Simulation summary

crystal	symmetry	system	functional	principal ¹⁴N hyperfine value (smallest in size) [MHz]	principal ¹⁴N hyperfine value (middle in size) [MHz]	principal ¹⁴N hyperfine value (largest in size) [MHz]	core-polarization part of the isotropic ¹⁴N hyperfine coupling [MHz]
wurtzite AlN	P6<sub>3</sub>mc, no. 186	Zn<sub>Al</sub>–Zn<sub>Al</sub>, charge -1, spin 1/2, about Cs symmetry, nucleus: N with 2 Al at 1.86 Å and 2 Zn at 2.03 to 2.10 Å, with the most spin	DFT-HSE06	-12.0	-12.7	72.2	-28.3
hexagonal GaN	-	point defect Ca<sub>Ga</sub>, charge +1, spin 1, about Cs symmetry, nucleus: N with 4 Ga at 1.93 to 1.96 Å, 2.91 Å from the atom with the most spin, mean of 2 alike	DFT-HSE06	0.01	0.02	5.68	-1.88